First-principles data

wurtzite beryllium monoxide (P63mc, No. 186), vacancy–H complex (V(O)–H(i)), charge +1, C3v symmetry | r2SCAN (remark: the H fills the vacancy) | interatomic distance d_H–Be from the defect H, averaged over 3 adjacent Be atoms 1.781 Å | total spin magnetic moment 0 μB